First-principles data

1. elementary step AlH(CH3)I* → AlH(CH3)* + I* on the Al/Cu-terminated η2-CuAl(001) surface, with cell axes ordered b < c < a: r2SCAN+rVV10//rev-vdW-DF2 (remark: the same calculation in rev-vdW-DF2 missed its lab check) forward barrier Ea,fwd, referenced to the adsorbed reactant 0.36 eV, Ea,app (from the gas-phase reactant) -1.99 eV
2. the reaction Ru(CH2CHCH2)2(cod)* → Ru(CH2CHCH2)(CH2CHCH)(cod)* + H* on Ru(0001) precovered with 10.1 H per nm², 1.59 nm² cell, cod: 1,5-cyclooctadiene: r2SCAN+rVV10//rev-vdW-DF2 (remark: the same calculation in rev-vdW-DF2 missed its lab check on clean surfaces' barriers; the search may have missed a lower arrangement of the layer; the barrier may be too low, as DFT didn't follow the whole path) forward barrier Ea,fwd, referenced to the adsorbed reactant 0.29 eV, change in transition-state energy from the clean surface, with both energies relative to the gas 0.32 eV